The initial uptake of Si2H6 with no inhibitor on bare Si(100), with buckled dimers (p(2×2)) versus amorphous Si3N4 with 4.3 NH2 and 4.3 NH per nm² (precursor at 10 Pa) was studied in transition-state theory on rev-vdW-DF2//r2SCAN+rVV10 (no better than guessing on published processes) (remark: this method missed its lab check on sticking probabilities; first steps on ideal surfaces, not a film's selectivity; one patch of a glass that a learned potential made; the limits are for a further step that takes 1 s or no time; the slab has a lower form; this approach missed its lab check on selectivity; uptake on Si3N4 may be too low), where its lower limit of log10 of the uptake rate on bare Si over that on Si3N4 (500 °C) equals 5.2, its lower limit of log10 of the uptake rate on bare Si over that on Si3N4 (600 °C) equals 4.7, its upper limit of log10 of the uptake rate on bare Si over that on Si3N4 (500 °C) equals 7.3 and its upper limit of log10 of the uptake rate on bare Si over that on Si3N4 (600 °C) equals 6.3.